Crystal, Symmetry, Method, Result
monoclinic Nb2Mn3Fe, C2, DFT (r2SCAN), Nb 4d contribution to N(E_F) in states per eV per Nb atom 0.85; Mn 3d contribution to N(E_F) in states per eV per Mn atom 0.65; Fe 3d contribution to N(E_F) in states per eV per Fe atom 0.75
Hf3TiN, Pm-3m, DFT (r2SCAN), Drude plasma frequency 2.65 eV; RMS Fermi velocity 2.92 ×10⁵ m/s; ρ_0 × λ 21.7 ×10⁻¹⁶ Ω m²
triclinic ZnIn2CrO6, P1, r2SCAN+U, single-crystal elastic constant C24 -26.2 GPa; single-crystal elastic constant C25 -13.0 GPa; single-crystal elastic constant C26 1.6 GPa; single-crystal elastic constant C34 -11.8 GPa; single-crystal elastic constant C35 -10.8 GPa; single-crystal elastic constant C36 -2.2 GPa
orthorhombic BaCuScSe3, Cmcm, r2SCAN shifted to the HSE06 gap, long-wavelength refractive index 2.68; ion-clamped dielectric constant 7.20; 589 nm refractive index 3.01; Δn(λ → ∞) 0.160; Δn(589 nm) 0.207; direct absorption onset at α = 1 μm⁻¹ 2.16 eV